According to r2SCAN-D4//PBE0-D3(BJ), the gas-phase reaction Al(N(CH3)2)2(Me-amd) → Al(N(CH3)2)(Me-amd) + N(CH3)2 (Me-amd: N,N'-dimethylacetamidinate) (remark: not checked against measurements) has a molar enthalpy of reaction at 298 K of 361.0 kJ mol⁻¹.

According to HSE06 on r2SCAN geometries (VASP), substitutional Al on the Si site at the (6,2) double Shockley stacking fault on the (0001) plane in SiC (P6$_{3}$mc) (4H, Zhdanov symbol read toward the Si-face, q = -1, referenced to its hexagonal site in bulk on the low-energy side of the polar stacking fault) (remark: not checked against measurements; uncertain by about 0.01 eV from the potential step across the fault) has an E$_{site}$ (cubic stacking, 0.9 Å from the fault midplane toward the anion face) of 0.214 eV, a relative energy of the site with local cubic stacking 1.6 Å from the fault midplane on the cation-face side of 0.147 eV and a relative energy of the site with local cubic stacking 4.1 Å from the fault midplane on the cation-face side of 0.072 eV.

According to harmonic transition-state theory on RPBE//rev-vdW-DF2, the reaction cyclo[C(C(CH2)2)CH(O)CHC(C)CHCH]* → cyclo[C(C(CH)(CH2))CH(O)CHC(C)CHCH]* + H* on Ru(0001) has a log₁₀ of the forward rate constant k$_{f}$ (s⁻¹) at 200 °C of 4.1, a log₁₀ of the forward rate constant k$_{f}$ (s⁻¹) at 300 °C of 5.8, a log₁₀ of the forward rate constant k$_{f}$ (s⁻¹) at 400 °C of 6.9 and a log10 of the reverse rate constant in s⁻¹ at 300 °C, per site at unit coverages of 6.8.

According to HSE06 on r2SCAN+rVV10 geometries, Pca2_1 ZrO$_{2}$:(Al,Gd) with 3.12% Al and 3.12% Gd on the cation sublattice and 1.56% charge-compensating V_O on the O sublattice (stress-free, single Zr$_{30}$AlGdO$_{63}$ special quasirandom structure, collective polarization reversal through the nonpolar tetragonal intermediate) (remark: 4f levels left out) has a computed E$_{gap}$ (at the transition state) of 5.45 eV.

At the HSE06 + Boltzmann transport with a constant relaxation time level, TaPtTe$_{5}$ (Cmcm) (r²SCAN geometry, a < b < c setting) (remark: the same calculation in r2SCAN missed its lab check on Hall coefficients for a constant mean free path; without dispersion, so weakly bound layers or chains may lie too far apart; so anisotropic that a polycrystal's value can lie far from the mean; numerically unsure, as it hardly conducts in one direction) shows an ordinary low-field Hall coefficient R$_{H}$ for B ∥ a at 295 K (negative for electrons) of 29.6 ×10⁻¹⁰ m³/C, a low-field ordinary Hall constant at 295 K for a field applied along the b direction (positive if hole-like) of 3.53 ×10⁻¹⁰ m³/C, a weak-field ordinary Hall constant at 295 K for a c-axis field (positive if hole-like) of 0.074 ×10⁻¹⁰ m³/C and an ordinary ⟨R$_{H}$⟩ (295 K, B → 0, orientation average) of 11.1 ×10⁻¹⁰ m³/C.

According to r2SCAN ΔSCF on r2SCAN+rVV10 geometries, a C atom (bonded to 3 H and Al) of intact adsorbed AlMeCl2 on amorphous Al2O3 with 7.2 OH per nm² (coverage 0.90 per nm²) (remark: not checked against measurements; one small patch, and a learned potential made the glass; the surface is metastable, as it has a lower form) has a core-level C 1s binding-energy shift (relative to C bonded to 3 H and Al in gaseous AlMeCl2) of -1.64 eV, an initial-state part of the C 1s shift (relative to C bonded to 3 H and Al in gaseous AlMeCl2) of -1.02 eV and a final-state (screening) part of the C 1s shift (relative to C bonded to 3 H and Al in gaseous AlMeCl2) of -0.62 eV.

At the LAK on r2SCAN geometries level, an O atom (bonded to 2 In and 2 Ga at 2.00 to 2.24 Å) in amorphous oxide with a metal composition of In:Ga:Zn = 2:3:1 (defect-free, melt-quenched sample 2) (remark: such values missed their lab check; a learned potential made the glass; the sign means little, as η is near 1) shows a nuclear quadrupole coupling constant C_Q of ¹⁷O of 1.96 MHz.

According to transition-state theory on rev-vdW-DF2//r2SCAN+rVV10, the reaction O-H* + WF6 → O-WF5* + HF on amorphous HfO2 with 6.7 OH per nm² (1.19 nm² cell, gas at 10 Pa) (remark: not checked against measurements; one patch of a glass that a learned potential made) has an Arrhenius activation energy for desorption of the gaseous product at 250 °C of 0.59 eV and a lg(k$_{des}$/s⁻¹) for gaseous product desorption, T = 250 °C of 10.5.